compound & symmetry & system & theory & result \\
\hline
Au$_{2}$CuSi & #123 & - & sX-LDA & density of states within about 0.2 eV of the Fermi level 0.238 states/eV per atom; mean Fermi velocity 11.27 10⁵ m/s \\
WMo$_{2}$ & #2 & -1.5% isotropic strain within the (010) plane & optB88-vdW & density of states within about 0.2 eV of the Fermi level 0.591 states/eV per atom \\